Calculated properties

1. p(2×2)-reconstructed Si(100) slab (initially adsorbate-free, tilted dimers) with HCl added at an areal density of 6.8 nm⁻², recoil ejection of Cl from the surface, kick along the outward normal to the Cl atom, which has 1 Cl-Si bond to the surface and is outermost, 1.18 nm² cell at 0 K, one trajectory after a recoil of 4.811 eV, the departing fragment being the kicked atoms with any ligands that hung on them, less any that have broken away: r2SCAN molecular dynamics force pulling the departing fragment back (at 10.19 fs) 1.93 eV/Å, force pulling the departing fragment back (at 22.07 fs) 2.47 eV/Å, force pulling the departing fragment back (at 35.23 fs) 2.61 eV/Å, force pulling the departing fragment back (at 57.23 fs) 2.76 eV/Å, force pulling the departing fragment back (at 116.63 fs) 1.38 eV/Å, force pulling the departing fragment back (at 233.23 fs) -0.05 eV/Å
2. beta-Ga$_2$O$_3$ (C2/m), defect pair of a Ga monovacancy and Zr replacing Ga, on the Ga site with 4 O neighbours at a mean 1.84 Å and the Ga site with 4 O neighbours at a mean 1.84 Å, net spin 2 μB at charge 0 and 1 μB at charge -1: HSE06 (remark: it has rearranged away from the named sites; one charge is never the lowest (negative U); such energies were too low in their lab check) vertical emission energy if radiative (electron capture at charge 0) 1.04 eV, vertical photoionization energy (electron release from charge -1) 3.59 eV
3. m-HfO$_2$, defect pair of an O monovacancy and Ba replacing Hf, charge 0, on the O site with 3 Hf at 2.04 to 2.14 Å: r2SCAN (remark: such values missed their lab check) initial-state O 1s binding-energy shift from the perfect crystal (one atom 3.0 Å from the defect's centre) 0.10 eV, initial-state O 1s binding-energy shift from the perfect crystal (one atom 3.1 Å from the defect's centre) 0.16 eV, initial-state O 1s binding-energy shift from the perfect crystal (one atom 3.4 Å from the defect's centre) -0.54 eV, initial-state O 1s binding-energy shift from the perfect crystal (one atom 3.5 Å from the defect's centre) -0.62 eV, initial-state O 1s binding-energy shift from the perfect crystal (one atom 3.7 Å from the defect's centre) -0.01 eV, initial-state O 1s binding-energy shift from the perfect crystal (one atom 3.8 Å from the defect's centre) 0.13 eV
4. product complex of the gas-phase protolysis Rh(EtCp)(chd) + HCl → Rh(chd)Cl + EtCpH, singlet; EtCpH: 1-ethylcyclopentadiene, chd: 1,3-cyclohexadiene: ωB97X-D3(BJ) Rh-C distance (bond that the reaction breaks) 2.14 Å, Rh-C Mayer bond order (bond that the reaction breaks) 2.01, H-Cl distance (bond that the reaction breaks) 2.49 Å, H-Cl Mayer bond order (bond that the reaction breaks) 0.02, Rh-Cl distance (bond that the reaction forms) 2.41 Å, Rh-Cl Mayer bond order (bond that the reaction forms) 0.72
5. gas-phase protolysis Cu(P(CH3)3)Cp + N2H4 → Cu(P(CH3)3)(NH2NH) + CpH: PW6B95-D3(BJ)//ωB97X-D3(BJ) (remark: the same calculation in ωB97M-V missed its lab check on transition metals' reaction enthalpies) reaction enthalpy at 298 K 121.7 kJ/mol
6. ferroelectric o-phase (Pca21) Hf$_{0.5}$Zr$_{0.5}$O$_2$ (001) layer between two grounded Ni (111) contacts, 8 cation planes thick, ordered alloy, fcc Ni strained to fit the film, abrupt single-domain model, polarization counted from cubic fluorite: PBEsol with a finer k-mesh on r2SCAN+rVV10 geometries (remark: the same calculation in HSE06 missed its lab check) electron barrier (interface that the polarization points away from) 1.60 eV, electron barrier (interface that the polarization points toward) 2.26 eV, hole barrier (interface that the polarization points away from) 2.46 eV, hole barrier (interface that the polarization points toward) 1.79 eV
7. Ni substituting for Cu at the (112)[1-10] symmetric tilt grain boundary in θ-CuAl2, 1.21 solute atoms per nm²: PBEsol + Landauer transport (remark: the same calculation in r2SCAN missed its lab check on pure metals' clean boundaries; may include another fault beside the boundary; a lower structure may exist; may not be converged) specific resistance added to the clean boundary's 0.014 fΩ m², specific resistance 0.530 fΩ m², mean electron reflection probability 35.3 %, Landauer conductance per area 0.6654 ×10¹⁵ S/m²
8. atomic H adsorbed on Si-terminated tetragonal MoSi2(112) precovered with 3.6 (Cp) per nm², 1.65 nm² cell: rev-vdW-DF2 (remark: the search may have missed a lower arrangement of the layer) net Bader charge on the adsorbate -0.32 e, work function change on adsorption -0.02 eV, highest harmonic wavenumber of the adsorbate 1764 cm-1